Calculated properties

one Mn atom on substrate-free monolayer 1H-MoSe<sub>2</sub> with a Mo-centred vacancy complex that includes all six Se neighbours, three from each face, activated state for permeation through the membrane by r²SCAN+rVV10 => distance from the sheet's mid-plane 0.21 Å, Bader charge of Mn 0.60 e, Hirshfeld moment of Mn 4.53 μB, net spin moment 3 μB, shortest Mn-Mo distance 3.00 Å, deformation energy of the sheet 1.02 eV
one molybdenum atom on an unsupported, defect-free monolayer of 1T-HfSe<sub>2</sub>, at its final position after adsorption by r²SCAN+rVV10 (remark: this method missed its lab check) => distance from the sheet's mid-plane 2.19 Å
one Ni atom on substrate-free monolayer 1H-TaS<sub>2</sub> with one vacant Ta site, at its most stable site by rev-vdW-DF2 => distance from the sheet's mid-plane 0.24 Å, Bader charge of Ni 0.44 e, Hirshfeld moment of Ni 0.00 μB, net spin moment 0 μB, shortest Ni-S distance 2.25 Å, shortest Ni-Ta distance 2.92 Å
one zirconium atom on a free-standing graphene sheet with a single carbon vacancy, activated state for permeation through the membrane by r²SCAN+rVV10 => distance from the sheet's mid-plane 0.37 Å, Bader charge of Zr 2.02 e, Hirshfeld moment of Zr 0.00 μB, net spin moment 0 μB, shortest Zr-C distance 1.95 Å, deformation energy of the sheet 4.93 eV
Cu single atom + V_Te(top) + V_Te(bottom), same column, in free-standing 1H-MoTe<sub>2</sub> monolayer, at its final position after adsorption by r²SCAN+rVV10 (remark: this method missed its lab check) => distance from the sheet's mid-plane 1.94 Å
one Ir atom on free-standing monolayer h-BN with a single B vacancy whose 3 rim atoms are replaced by O, where it lands by r²SCAN+rVV10 (remark: this method missed its lab check) => distance from the sheet's mid-plane 0.74 Å
one Na atom on free-standing pristine monolayer 1H-MoTe2, at the transition state for passing through by r²SCAN+rVV10 => distance from the sheet's mid-plane 1.30 Å, Bader charge of Na 0.77 e, Hirshfeld moment of Na 0.01 μB, net spin moment 1 μB, shortest Na-Te distance 2.57 Å, shortest Na-Mo distance 2.85 Å
lone Cs atom on free-standing graphene with a 4-vacancy cluster comprising one C site and its three adjacent sites, at its final position after adsorption by r²SCAN+rVV10 (remark: this method missed its lab check) => distance from the sheet's mid-plane 2.45 Å
one Pb atom on substrate-free monolayer 1H-MoS<sub>2</sub> with a Mo-centred vacancy complex that includes all six S neighbours, three from each face, at its final position after adsorption by r²SCAN+rVV10 (remark: this method missed its lab check) => distance from the sheet's mid-plane 0.01 Å
one lithium atom on a free-standing graphene sheet with a single carbon vacancy, at its final position after adsorption by r²SCAN+rVV10 (remark: this method missed its lab check) => distance from the sheet's mid-plane 1.74 Å
single Zr adatom on a free-standing pristine 1H-MoSe<sub>2</sub> monolayer, at its most stable site by r²SCAN+rVV10 (remark: a lower state that displaces an atom of the sheet isn't counted) => distance from the sheet's mid-plane 0.00 Å, Bader charge of Zr 1.61 e, Hirshfeld moment of Zr 0.00 μB, net spin moment 0 μB, shortest Zr-Mo distance 2.50 Å, shortest Zr-Se distance 2.52 Å
isolated Mo atom on free-standing monolayer 1H-MoS<sub>2</sub> stretched biaxially by 4%, with two closest-spaced S vacancies on opposite faces, at its most stable site by r²SCAN+rVV10 => distance from the sheet's mid-plane 1.31 Å, Bader charge of Mo 0.34 e, Hirshfeld moment of Mo 0.00 μB, net spin moment 0 μB, shortest Mo-Mo distance 2.40 Å, shortest Mo-S distance 2.67 Å
single Co atom on free-standing ML 1T-HfS<sub>2</sub> with a top-bottom S vacancy pair at the shortest possible separation, activated state for permeation through the membrane by r²SCAN+rVV10 => distance from the sheet's mid-plane 0.43 Å, Bader charge of Co -0.57 e, shortest Co-Hf distance 2.34 Å, shortest Co-S distance 2.44 Å, deformation energy of the sheet 0.32 eV
single Ni atom on unsupported pristine trigonal-prismatic (1H) monolayer MoS<sub>2</sub> at 2% equibiaxial tensile strain, at its final position after adsorption by r²SCAN+rVV10 (remark: this method missed its lab check) => distance from the sheet's mid-plane 2.47 Å
one Mn atom on free-standing monolayer 1T-HfSe2 with two Se vacancies, one in each face and as close as they can be, where it lands by r²SCAN+rVV10 (remark: this method missed its lab check) => distance from the sheet's mid-plane 1.62 Å
Nb single atom + V_Se(top) + V_Se(bottom), same column, in free-standing 1H-MoSe<sub>2</sub> monolayer, activated state for permeation through the membrane by r²SCAN+rVV10 => distance from the sheet's mid-plane 0.02 Å, Bader charge of Nb 1.19 e, Hirshfeld moment of Nb 0.25 μB, net spin moment 1 μB, shortest Nb-Se distance 2.44 Å, shortest Nb-Mo distance 2.49 Å